First-principles data

PBE+D3(BJ) run on monoclinic SnPtS₄ (C2/m), -1% (100) biaxial strain (remark: doubtful) finished: hole mass (harmonic mean over directions) = 0.488 m_e